DFT results

When a neutral V vacancy (site 2 of 3) in V6WMo in P4/mmm (32-atom cell, from the pure elements) is calculated with PBEsol, the E$_{form}$ is 3.07 eV.
When W substituting for Ca in CaYPd4In2 in P-6m2 (1 in 4) is calculated with r2SCAN, the electronic density of states near the Fermi level (within about 0.4 eV) is 0.520 states/eV per atom.
When a neutral vacancy on the Mg sublattice ($\mathrm{V_{Mg}}$) in CuAg$_{2}$Mg in No. 119 (36-atom host supercell, chemical potentials taken from the elemental phases) is calculated with r2SCAN+SOC (remark: doubtful: it includes the strain energy of another functional's geometry), the E$_{form}$ is 1.55 eV.
When ZrMgSb$_{2}$ in No. 164 is calculated with MS-B86bl (remark: doubtful: it includes the strain energy of another functional's geometry), the E$_{f}$ is -0.52 eV/atom.
When Zr substituting for Ce in CeCoGe3 in I4mm (1 in 5) is calculated with PBEsol, the substitution energy E$_{sub}$ is 1.56 eV.
We ran HSE06 on a neutral Se vacancy in RbFeSe2 in C2/c (32-atom cell, from the pure elements) (remark: doubtful: it includes the strain energy of another functional's geometry) and found that its E$_{form}$ is 1.28 eV.
When Mn$_{2}$TaS$_{6}$ in No. 12 is calculated with HSE06, the calculated electronic band gap is 0.00 eV.
We ran SevenNet-l3i5 (machine-learned potential) on a (1 0 0)-oriented surface of LaBa$_{3}$O$_{4}$ in No. 139 (5.4 Å thick) and found that its surface energy γ is 0.01 J/m².
When a (11$\bar{2}$0)-oriented surface of AlTiN$_{2}$ in No. 166 (4.3 Å thick) is calculated with r2SCAN, the surface energy γ is 3.25 J/m².
We ran HSE06 on the (010) surface of CaIrO4 in P21/c (5.1 Å film) and found that its valence band maximum below the vacuum level is 6.53 eV.
When a neutral Se-on-Nb antisite defect ($\mathrm{Se_{Nb}}$) in NbAg$_{2}$LiSe$_{4}$ in No. 111 (32-atom host supercell, chemical potentials taken from the elemental phases) is calculated with MACE-MPA-0 (machine-learned potential), the E$_{form}$ is 4.99 eV.
When RhZn in Pm-3m is calculated with PBEsol, the calculated electronic band gap is 0.00 eV.
When a (1 1 0)-oriented surface of Zr$_{2}$O in No. 58 (11.4 Å thick) is calculated with r2SCAN, the WF is 3.35 eV.
We ran r2SCAN+rVV10 on a neutral Ga vacancy (site 1 of 2) in Ga3AlB4N8 in Cm (32-atom cell) and found that its average outward movement of the atoms coordinating the defect site is 0.018 angstrom and its max. displacement of host atoms is 0.537 angstrom.
We ran PBEsol on a (11$\bar{2}$0)-oriented surface of Pd$_{4}$LaCaGe$_{2}$ in No. 187 (8.7 Å thick) and found that its surface energy γ is 1.19 J/m².
We ran r2SCAN+D3(BJ) on Cu at the Zn position ($\mathrm{Cu_{Zn}}$) in ZnBr$_{2}$ in No. 137 (sublattice concentration 1/8) and found that its total spin moment per cell is 1 Bohr magnetons and its maximum local spin moment is 0.459 Bohr magnetons.
When a neutral P-on-Ru antisite defect ($\mathrm{P_{Ru}}$) in RuCoP$_{2}$ in No. 11 (32-atom supercell) is calculated with r2SCAN, the electronic density of states near the Fermi level (within about 0.4 eV) is 0.452 states/eV per atom.
When the (110) surface of ErPd2Sn in Fm-3m (9.4 Å film) is calculated with SevenNet-l3i5 (machine-learned potential), the surface energy γ is 0.73 J/m².
When a (11$\bar{2}$0)-oriented surface of ZnV$_{4}$GeC$_{2}$ in No. 187 (4.4 Å thick) is calculated with PBEsol, the WF is 4.09 eV.
When a (10$\bar{1}$0)-oriented surface of Ca$_{6}$Ba in No. 148 (9.5 Å thick) is calculated with PBEsol, the WF is 2.71 eV.
When Mo$_{4}$Sc$_{4}$B$_{3}$C$_{3}$ in No. 2 is calculated with HSE06, the V/N is 13.4 Å³ per atom.
When Sn$_{2}$VTiS$_{8}$ in No. 10 is calculated with r2SCAN+D3(BJ), the magnetization M is 0.09 μB/atom.
When a neutral Al-on-Sn antisite defect ($\mathrm{Al_{Sn}}$) in SnAlS$_{2}$ in No. 166 (28-atom host supercell, chemical potentials taken from the elemental phases) is calculated with vdW-DF-C09 (remark: doubtful: it includes the strain energy of another functional's geometry), the E$_{form}$ is 0.31 eV.
When AlFe$_{3}$Nb$_{2}$ in No. 194 is calculated with PBEsol, the V/N is 13.2 Å³ per atom.